DFT results

According to HSE06-D3(BJ)//r²SCAN+rVV10, the reaction O-Hf(NEt2)3* → O-Hf(NEt2)(NEtCHMe)* + HNEt2 (hydrogen transfer between ligands; following O-H* + Hf(NEt2)4 → O-Hf(NEt2)3* + HNEt2; the grafted Hf is bonded to one O and one OH of the surface) on α-cristobalite SiO2(101) with single silanols (one OH per surface Si) at 4.9 per nm² (lateral cell area of 1.63 nm²) (remark: not checked against measurements) has an activation barrier of 1.51 eV. According to RPBE//rev-vdW-DF2, the reaction cyclo[CH2CH2CH2CH2CH2CH2]* → cyclo[CH2CH2CH2CH2CH2CH]* + H* on Si-terminated TiSi(210) (axes b < c < a) (remark: not checked against measurements) has a reaction energy (each species adsorbed separately) of 0.84 eV. According to LAK on r²SCAN geometries, a Ga atom (bonded to 4 O; 3.56 Å from the defect) at interstitial H (charge -1; as H on metal; nearest metals Zn at 1.6 Å, Zn at 1.7 Å, Ga at 2.7 Å, Zn at 3.1 Å and In at 3.1 Å) in low-density amorphous InGaZnO4 (5.24 g/cm³) (remark: such values missed their lab check; a learned potential made the glass; usually not the lowest form at this charge) has a quadrupole coupling C_Q of ⁷¹Ga of 11.2 MHz. At the r2SCAN meta-GGA level, polar o-ZrO2 with 6.25% of the cations replaced by Y and 1.56% of the O sites left vacant as compensation (cell relaxed to zero stress, single Zr30Y2O63 SQS, all units switched together via the tetragonal structure) (remark: not checked against measurements) shows a switching barrier of 30.8 meV per formula unit and an energy of the reversed state relative to the start, with the dopants left in place of 14.0 meV per formula unit. According to r2SCAN meta-GGA, AlAs (aluminium arsenide) (F-43m) (under (111)[1-10] shear, all other stress components relaxed) has a volume change (at 1.4% shear strain) of 0.0 %, a volume change (at 3.5% shear strain) of 0.0 %, a volume change (at 7% shear strain) of -0.1 %, a volume change (at 10.5% shear strain) of -0.3 %, a volume change (at 14% shear strain) of -0.6 % and a volume change (at 17.5% shear strain) of -1.0 %. According to RPBE//r²SCAN+rVV10, the reaction Hf(C2H5)3* + F* → Hf vacancy + HfF(C2H5)3(g) at a top Hf atom (originally bonded to 6 F) on amorphous HfF4 model (A = 1.39 nm² per surface cell) (remark: not checked against measurements; one site of one small amorphous model) has a desorption energy of the etch product of -0.54 eV. According to HSE06 hybrid DFT, chlorine incorporated in place of oxygen in an amorphous oxide of In, Ga and Zn in the atomic ratio 2:1:1 (mean across sites) (remark: a learned potential made the glass; not checked against measurements) has a reaction energy of filling the O vacancy (negative if favourable) (from ½Cl2, charge 0 when empty and +1 when filled, Fermi level at the conduction band minimum) of -1.59 eV and a reaction energy of filling the O vacancy (negative if favourable) (from ½Cl2, charge +2 when empty and +1 when filled, Fermi level at the conduction band minimum) of -1.73 eV. At the rev-vdW-DF2 level, the surface reaction CHOH_ads → COH_ads + H_ads on single-crystal Ru(10-15) (remark: not checked against measurements) shows a reaction energy (each species adsorbed separately) of -0.55 eV. According to RPBE//rev-vdW-DF2, a Rh2Si(0 1 2) slab (Pnma) (outer planes as cut: Rh/Rh/Si/Si at depths of 0.0/0.1/0.3/0.5 Å, axes: 5.5 × 3.9 × 7.4 Å) (remark: not checked against measurements) has a surface energy of 1.8 J/m². According to B3LYP-D4/C-PCM, the aqueous cleavage of the Zn-O bond of Zn(OH)(H2O)2-OZn(OH)(H2O)2 (a cluster model of an oxide of In, Ga, Zn or Sn, such as IGZO or ITO) by water (helped by NH3) (3 further explicit waters, etchant at 1 mol/L, hydrolysis) (remark: this method missed its lab check; the metal has fewer neighbors than in many solids, so may react far more easily than its film; the metal may hold too few waters; ωB97M-V's barriers on metals are below measured ones; forms with a further bridge, which can be much lower, were left out) has a Gibbs energy rise at 25 °C (between the two points that set ωB97M-V's barrier) of 70.9 kJ/mol. According to RPBE//rev-vdW-DF2, surface-bound CH3 on the (110) facet of tungsten (lateral cell area: 1.14 nm²) (remark: lies above a mixture of thinner and denser layers in rev-vdW-DF2) has a mean adsorption energy per adsorbate (negative if bound) (11.4 per nm²) of -1.11 eV. At the LAK on r²SCAN geometries level, an O atom (bonded to 2 In and 2 Zn; 4.00 Å from the defect) at an O vacancy (charge +2; the missing O was bonded to 4 In and 1 Zn; nearest metals Zn at 2.2 Å, In at 2.5 Å, In at 2.6 Å, In at 2.7 Å and In at 2.8 Å) in amorphous In-Zn-O with In:Zn = 5:1 (remark: such values missed their lab check; a learned potential made the glass; the sign means little, as η is near 1) shows a quadrupole coupling C_Q of ¹⁷O of 1.94 MHz. According to r²SCAN+rVV10 with spin–orbit coupling, Sn-for-Hf substitution in a freestanding 1T-phase HfS2 monolayer (remark: such values missed their lab check) has a transition level above valence band (-1/-2) of 1.84 eV, a transition level below conduction band (-1/-2) of -0.28 eV and a transition level relative to the vacuum level (-1/-2) of -4.80 eV. At the r²SCAN+rVV10//rev-vdW-DF2 level, the loss of one N(CH3)2 ligand from Al(N(CH3)2)2(Me-amd)* to give Al(N(CH3)2)(Me-amd)* + N(CH3)2* on IrAl(110) (Al/Ir-terminated) (Me-amd: N,N'-dimethylacetamidinate) (remark: this method puts whole depositions too far uphill) shows a reaction energy (each species adsorbed separately) of -0.32 eV. At the HSE06-D3(BJ)//r²SCAN+rVV10 level, the reaction Br* + H* → HBr(g) (recombinative desorption) at the two atoms of one dimer (Si-Br and Si-H) on Cl-terminated Si(001)-2×1 (except at the reaction site) (lateral cell size 2.36 nm²) (remark: its k-points omit Γ, so the gap may be too wide; the saddle may be that of another motion) shows a theoretical gap of the thin slab with its surface states (at the transition state) of 1.86 eV. At the r²SCAN+rVV10 level, h-BN-like GaN with 25% Sc substitution on the cation sublattice, layers constrained to be planar (cell and ions relaxed to zero stress, single Ga36Sc12N48 SQS cell) (remark: not checked against measurements) shows an energy relative to the wurtzite phase of 268.2 meV per formula unit.